VHfTe₄ (P3̄m1, #164), superlattice with 2/2 periodicity / rVV10 / density: 7.101 g/cm³ / mean distance to the nearest neighbour: 2.833 Å / lattice constant a: 3.898 Å / lattice constant c: 26.29 Å / mean distance from Hf to its 6 nearest neighbours: 2.900 Å / mean distance from V to its 6 nearest neighbours: 2.768 Å
Y6PdPtZn4 (Pmmm), 2 + 2 superlattice / r2SCAN / volume: 22.1 Å³ per atom
W6SnPb (Pm-3), 1 + 1 superlattice / AM05 / reflectance at 589 nm: 57.04 % / refractive index at 589 nm: 4.494 / extinction coefficient at 589 nm: 3.414 / refractive index at 193 nm: 1.757 / extinction coefficient at 193 nm: 2.551
InB2 (P6/mmm) / OFR2 / energy of formation: 0.47 eV per atom
InAlK₂Sb₂ (Cm, #8), superlattice with 3/3 periodicity / HSE06 / hole mass (harmonic mean over directions): 0.458 m_e
Bi₄Pt₂Rb₃Cs (Amm2, #38) / r2SCAN / volume: 38.9 Å³ per atom
Ag₂CaSrAsP (P3m1, #156), superlattice with 1/1 periodicity / r2SCAN / volume: 22.8 Å³ per atom
GaTi₂Sc₂Ge (P4mm, #99), superlattice with 1/1 periodicity / rSCAN / density of states within about 0.4 eV of the Fermi level: 0.660 states/eV per atom / spin polarisation near the Fermi level: -3.04 % / largest spin moment on one atom: 0.769 μB
Cd₂C₃ (C2/m, #12) / PET-OMat-S (machine-learned potential) (remark: doubtful) / bulk modulus: 76 GPa
Rb2ZrI3Br3 (R3m), 1 + 1 superlattice / LDA / volume: 33.8 Å³ per atom
Ge₂BiAsSe₂ (Cm, #8), superlattice with 1/1 periodicity / r2SCAN (remark: doubtful: it includes the strain energy of another functional's geometry) / energy of formation: -0.10 eV per atom
AuAgPdSe (Amm2, #38), superlattice with 1/1 periodicity / HSE06 / calculated band gap: 0.00 eV